Computed values

According to DFT (PBE), ErNiSn intermetallic (P-62m) has a compression modulus of 97 GPa. At the r2SCAN meta-GGA level, nickel platinum telluride (NiPtTe) (Pnma) shows a compression modulus of 143 GPa. At the r2SCAN meta-GGA level, CaPt4Be4 intermetallic (I4/mmm) shows a compression modulus of 154 GPa. According to r2SCAN meta-GGA, Zr2MoB2 (P4/mbm) has a compression modulus of 198 GPa.